r2SCAN predicts that NiFe2CrO6 (R3) has a formation energy from the elements of -1.71 eV per atom.
PBEsol gives dicalcium ferrite (Ima2, no. 46) a formation energy from the elements of -2.12 eV per atom. In the lab, Ca2Fe2O5 (Pnma) shows a formation enthalpy of -2133.8 kJ/mol (298 K).
r2SCAN+rVV10 gives β-RbCuC2 a formation energy from the elements of 0.28 eV per atom.
PBE predicts that Ba2HfO4 (I4/mmm, no. 139) has a formation energy from the elements of -3.12 eV per atom.
PBE predicts that RbCoO2 (R-3m, no. 166) has a formation energy from the elements of -0.99 eV per atom.
r2SCAN+D3 gives lanthanum oxybromide (P4/nmm, no. 129) a formation energy from the elements of -3.33 eV per atom.
r2SCAN+rVV10 gives Mn2PtAl2 (C2/m) a formation energy from the elements of -0.53 eV per atom.
r2SCAN predicts that Sc2NbWCN3 (P3m1, no. 156) has a formation energy from the elements of -1.44 eV per atom.
PBEsol predicts that Cr2MnB4 (Immm, no. 71) has a formation energy from the elements of -0.45 eV per atom.
r2SCAN gives AcCmO3 (Pnma, no. 62) a formation energy from the elements of -3.52 eV per atom.
r2SCAN+rVV10 predicts that tetragonal yttrium niobate (I41/a, no. 88) has a formation energy from the elements of -3.51 eV per atom.
r2SCAN+D4 gives Li5BiS4 (R-3m, no. 166) a formation energy from the elements of -1.22 eV per atom.